| Formula | System | Theory | Remark | Open-circuit longitudinal sound velocity along the c axis [km/s] |
|---|---|---|---|---|
| wurtzite ZnO co-doped with Na (16.7% of cation sites) and B (16.7% of cation sites) | stress-free, one quasi-random Zn32Na8B8O48 cell | PBEsol | not checked against measurements | 5.55 |
| wurtzite GaN co-doped with Be (25% of cation sites) and Zr (25% of cation sites) | stress-free, one quasi-random Ga24Be12Zr12N48 cell | LDA | not checked against measurements | 7.07 |
| wz-AlN with a cation-site Fe concentration of 8.33% | stress-free, one quasi-random Al44Fe4N48 cell | HSE06 | - | 10.68 |
| wz-GaN with a cation-site Cr concentration of 4.17% | stress-free, one quasi-random Ga46Cr2N48 cell | HSE06 | not checked against measurements | 8.06 |
| wz-ZnO with a cation-site Co concentration of 8.33% | stress-free, one quasi-random Zn44Co4O48 cell | HSE06 | not checked against measurements | 6.45 |
| wurtzite GaN co-doped with Ca (12.5% of cation sites) and Ge (12.5% of cation sites) | stress-free, one quasi-random Ga36Ca6Ge6N48 cell | LDA | not checked against measurements | 7.48 |